First-principles data

r²SCAN predicts that rhombohedral BiCs3Te3 in #160 has an effective mass of electrons of 0.47 mₑ.
HISS gives monoclinic Bi2SbScSe6 in #8 an effective mass of electrons of 0.26 mₑ.
r²SCAN predicts that a sheet of kermesite (Sb2OS2) in P-1 (1 layer) has an effective mass of electrons of 0.82 mₑ.
GGA-PBEsol gives NaBaSrO6At in F-43m an effective mass of electrons of 0.42 mₑ.
GGA-PBEsol predicts that rhombohedral S3Se4TeZn8 in #160 has an effective mass of electrons of 0.12 mₑ.
GGA-PBEsol gives orthorhombic perovskite MgO3Ti an effective mass of electrons of 0.90 mₑ.
r²SCAN gives monoclinic MgO6Sn4Zn in #8 an effective mass of electrons of 0.53 mₑ.
HSE06 gives CaBi2O4 in Fdd2 an effective mass of electrons of 0.47 mₑ.
GGA-PBEsol gives monoclinic Cd2Mg2Se3Te in #5 an effective mass of electrons of 0.13 mₑ.
r²SCAN predicts that trigonal AlGeTe3 in #162 has an effective mass of electrons of 0.30 mₑ.
r²SCAN+D3(BJ) gives trigonal F2O6P2Zr in #164 an effective mass of electrons of 1.12 mₑ.
HSE06+D3 gives an atomically thin sheet of hexagonal Se2Zr in #186 (2 layers) an effective mass of electrons of 0.38 mₑ.